Calculated properties

With r²SCAN+rVV10, we obtain for a metal-ferroelectric-metal stack of (001)-oriented Pca2_1 HfO$_2$ and Si-terminated WSi$_2$(001) at zero bias (8 cation planes thick, tetragonal WSi2 strained to fit the film, abrupt single-domain model, polarization counted from cubic fluorite, polarized from bottom to top, with one O moved from the film's outermost layer into the electrode at the bottom interface, one per 52 Å², neutral cell, planes counted from the interface that the polarization points away from) (remark: not checked against measurements) a density of states at the Fermi level in cation plane 7 of 0.0066 per eV per cation and a density of states at the Fermi level in cation plane 8 of 0.083 per eV per cation. Calculations on a shorted capacitor of polar (Pca21) Hf0.5Zr0.5O2 (001) between Cr(110) electrodes (8 cation planes thick, ordered alloy, bcc Cr strained to fit the film, abrupt single-domain model, polarization counted from cubic fluorite, planes counted from the interface that the polarization points away from) with r²SCAN+rVV10 (remark: not checked against measurements; the electrode is strained by up to 5.4%) yield a density of states at the Fermi level in cation plane 7 of 0.0078 per eV per cation and a density of states at the Fermi level in cation plane 8 of 0.17 per eV per cation.